CaB2C2 (I4/mcm, #140), carbon self-interstitial by r2SCAN with HSE06 band edges => unpaired-spin count for q = +2 0.00, unpaired-spin count for q = 0 0.00, unpaired-spin count for q = -1 1
Ba5Sb3F (I4/mcm, #140), barium diffusing interstitially, ion charge: 2, path: the easiest by r2SCAN+rVV10 on a learned potential's paths => barrier height for migration 0.22 eV
Ag2ZnSiS4 (Pmn21), F on S's site, site 2a at 0 0.39 0.85, in the growth that favours it most by r2SCAN with HSE06 band edges => formation energy at the VBM for charge state +1 0.00 eV, formation energy at the VBM for charge state -1 3.76 eV
γ-manganese(IV) oxide (C2/m, #12), (001) slab, O termination above Mn, from the bulk band edges by r2SCAN+U => E_vac − E_CBM 6.6 eV [observed: MnO2 (β, P42/mnm): electron affinity = 5.29 eV (pyrolytic, high vacuum after heat treatment)]
MoCu2O4 (Fddd, #70), molybdenum-site niobium by r2SCAN with HSE06 band edges (remark: further charges may be stable) => unpaired-spin count for q = 0 1, unpaired-spin count for q = -1 0.00
CuInTe2 (I-42d), Te on In's site by r2SCAN+rVV10 with HSE06 band edges => charge-state transition level (+1/0) referenced to the VBM 0.33 eV, charge-state transition level (+1/0) under the CBM 0.70 eV, charge-state transition level (0/-1) referenced to the VBM 0.63 eV, charge-state transition level (0/-1) under the CBM 0.39 eV
Nb3MnO6 (C2/m, #12) by r2SCAN+U => hull distance 21 meV per atom, theoretical density 6.03 g/cm³
antifluorite K2PtCl6 (Fm-3m), (110) surface, ending in 2 Cl over K2PtCl2 by r2SCAN+rVV10 => shift of the outer Cl atoms toward the vacuum, relative to the slab midplane -0.07 angstrom
B4 zinc(II) oxide, zinc-site aluminum next to zinc-site silicon by HSE06 hybrid DFT => association energy (Fermi energy at the valence band edge, positive = bound) -1.16 eV, association energy (Fermi energy at mid-gap, positive = bound) -1.16 eV, association energy (Fermi energy at the conduction band edge, positive = bound) -1.16 eV, association energy (neutral pair from neutral constituents, positive = bound) -1.16 eV
CrRhTe4 (P2/m) by r2SCAN+rVV10 => magnetization M 0.0 μB per atom
pyrite-type iron diselenide, selenium-site oxygen by r2SCAN with HSE06 band edges => charge-state transition level (+2/0) referenced to the VBM 1.33 eV, charge-state transition level (+2/0) under the CBM 0.26 eV
BaAg2MnV2O8 (P-3), (10-10) surface, ending in O (out of AgVO2) over AgVO (out of AgVO2) and O, from the bulk band edges by HSE06 hybrid DFT => E_vac − E_CBM 3.4 eV
ferropseudobrookite (ferrous dititanate), (001) slab, FeO termination above O, from the bulk band edges by r2SCAN+U => E_vac − E_CBM 2.6 eV
orthorhombic antimony(III) selenide, selenium-site bromine, 4c position, (x, y, z) = (0.24, 0.25, 0.23), growth chemical potentials minimizing the defect's E_form by r2SCAN+rVV10 with HSE06 band edges (remark: The perfect crystal gains by a distortion that a defect or a carrier set off in another calculation, so it is probably unstable at 0 K, and these numbers are for the undistorted form) => defect formation energy E^f for a mid-gap Fermi level 0.71 eV
zinc hexathiohypodiphosphate (Zn2P2S6) (C2/m, #12), sulfur-site fluorine, 8j site at (0.25, 0.33, 0.25) by r2SCAN+rVV10 with HSE06 band edges => charge-state transition level (+1/-1) referenced to the VBM 1.40 eV, charge-state transition level (+1/-1) under the CBM 1.78 eV
pyrite-type PtP2 (Pa-3), Pt vacancy by r2SCAN with HSE06 band edges (remark: further charges may be stable) => charge-state transition level (-2/-3) referenced to the VBM 1.09 eV, charge-state transition level (-2/-3) under the CBM 0.59 eV, charge-state transition level (-3/-4) referenced to the VBM 1.36 eV, charge-state transition level (-3/-4) under the CBM 0.32 eV
Tl3BSe3 (P21/m, #11), selenium-site fluorine, Wyckoff position 4f (0.25, 0.58, 0.17), growth conditions most favorable for the defect by r2SCAN+rVV10 with HSE06 band edges => defect formation energy E^f for a mid-gap Fermi level 0.87 eV
HfSe1.5S1.5 (P21/m, #11), random solid solution by r2SCAN+rVV10 => formation energy per atom -1.3 eV/atom
CsLa(SO4)2 (P21/c), (10-2) surface, ending in 2 O over O, from the bulk band edges by HSE06 hybrid DFT => IP 8.8 eV
Ge2As2Te5 (P-3m1), (0001) surface, ending in Te over As, from the bulk band edges by HSE06 hybrid DFT => E_vac − E_CBM 4.2 eV
Pd2Ta (Immm, #71), neutral tantalum monovacancy, Ta-rich conditions by r2SCAN meta-GGA => formation energy without structural relaxation 3.01 eV, net moment change 0.0 μ_B
CaAg2O4 (I41/a), F on O's site by r2SCAN with HSE06 band edges (remark: further charges may be stable) => unpaired-spin count for q = +1 0.00, unpaired-spin count for q = 0 1
ZnxCr1−xTe (x = 0.867) (F-43m, #216), random solid solution by r2SCAN+rVV10 => alloy mixing energy E_mix 21.1 meV per atom, symmetric Margules parameter W 0.365 eV per shared site, net spin magnetic moment per atom 0.27 μB per atom, theoretical density 5.60 g/cm³, relative excess volume V^E/V_Vegard 0.0 %
hexagonal holmium(III) hydroxide, (10-11) slab, half a layer of H termination above O, half a layer of H and O, from the bulk band edges by HSE06 hybrid DFT (remark: 4f levels left out) => E_vac − E_CBM 0.5 eV